Calculated properties

crystal & space group & theory & result \\
\hline
LiLuO$_2$ & P3m1 & HSE & calculated band gap E$_g$ 5.85 eV \\
Ta$_2$VCo$_3$ & P6$_3$/mmc & r²SCAN & density 12.61 g/cm³; crystal binding energy relative to isolated atoms 5.98 eV per atom; DOS at E$_F$ 0.865 per eV per atom \\
Th2IrCl2 & P-3m1 & r²SCAN+rVV10 & energy relative to competing phases -30 meV atom⁻¹; DOS at E$_F$ 0.58 per eV per atom \\
IrSe2Br & P21/c & r²SCAN+D4 & density 7.94 g/cm³; energy relative to competing phases 24 meV atom⁻¹ \\
Tl2PbGeSe4 & I-42m & r²SCANh & calculated band gap E$_g$ 1.59 eV \\
Ni$_7$Be$_3$Zn$_2$ & P4/mmm & r²SCAN & E$_f$ -0.29 eV per atom \\
PtSnF8 & C2/c & r²SCAN & density 5.74 g/cm³; energy relative to competing phases 19 meV atom⁻¹; crystal binding energy relative to isolated atoms 3.61 eV per atom \\
potassium tetrafluorogallate & P-6 & r²SCAN & density 3.34 g/cm³; energy relative to competing phases 41 meV atom⁻¹; crystal binding energy relative to isolated atoms 4.19 eV per atom \\
Si$_2$O$_3$Cl$_2$ & R-3 & r²SCAN+D4 & density 2.12 g/cm³; energy relative to competing phases 33 meV atom⁻¹ \\
V$_3$O$_4$ & Fdd2 & r²SCAN+U & spin polarisation of the current along its most favourable direction 5 %; maximal altermagnetic spin-splitting energy 0.15 eV; average altermagnetic spin splitting 0.025 eV; energy by which the lowest altermagnetic ordering is favored over its best non-AM competitor 29.5 meV per magnetic atom \\
CoFeVO$_4$ & Imma & r²SCAN & average volume per atom 10.3 Å3/atom \\
Rb$_2$PaWO$_6$ & Fm-3m & HSE & calculated direct band gap 1.35 eV; density 7.71 g/cm³ \\